Computed values

| compound | symmetry | system | method | remark | result |
|---|---|---|---|---|---|
| Au4 Co1 Cu5 | P3m1 | - | r2SCAN | doubtful: two programs disagree under PBEsol | index of refraction n for 589 nm light 1.583; index of refraction n for 193 nm light 1.189 |
| Bi3 Ga4 Sb1 | P-43m | - | SCAN | doubtful | index of refraction n for 589 nm light 3.422 |
| B4 Co3 Fe4 Pt1 | Amm2 | - | r2SCAN | - | index of refraction n for 589 nm light 3.459; index of refraction n for 193 nm light 1.711 |
| Hf1 S5 | Cmcm | on the lattice of TiS5 | rev-vdW-DF2 | - | index of refraction n for 589 nm light 3.386; index of refraction n for 193 nm light 2.198; k (193 nm) 2.176 |
| Ga1 Mn1 N1 O1 | Pca2₁ | - | AM05 | not the ground state; doubtful | index of refraction n for 589 nm light 2.470 |
| Pb1 Se1 Sn1 Te1 | P4/nmm | -1.5% biaxial strain in the (001) plane | rev-vdW-DF2 | doubtful | index of refraction n for 589 nm light 4.606; k (589 nm) 4.456 |
| ordered Ta₀.₅Nb₀.₅Rh₃ | P4/mmm | -4.5% biaxial strain in the (001) plane | PBEsol | doubtful: two programs disagree under PBEsol | index of refraction n for 589 nm light 4.646 |
| Al2 Pb1 Rb2 Sn1 | P4mm | on the lattice of Rb2In2PbSn | PBEsol | - | index of refraction n for 589 nm light 2.610; index of refraction n for 193 nm light 0.274; k (193 nm) 1.312 |